Zn2CuSr2Sb3 in P6_3/mmc, #194, at 1 GPa by r2SCAN → ΔV/V0 -1.944 %
KNbO3 in Pm-3m, +0.5% uniaxial strain along [001] by r2SCAN → calculated minimum direct band gap 2.610 eV
Au2Mg5Ba in Immm, #71 by MACE-MPA-0 (machine-learned potential) → compression modulus 36 GPa
SnSr2I6 in R-3m, #166, at 2 GPa by HSE06+D3 → calculated minimum direct band gap 2.636 eV
Nb6Ta in I4/mmm, #139, (001) in-plane biaxial strain of +0.8% by HSE06 → calculated VBM–CBM gap 0.0 eV
Ni6Co2FeMn3 in Pmm2, #25 by r2SCAN (remark: doubtful: the cell isn't fully relaxed) → formation energy -0.1 eV/atom
NiCo3Pt in R3m, #160 by PBEsol → min. optical phonon freq. at Γ (imag. as negative) 71.07 cm⁻¹
Hf4GaSe8 in F-43m by MS1 → DOS near EF (about ±0.4 eV) 0.425 states/eV per atom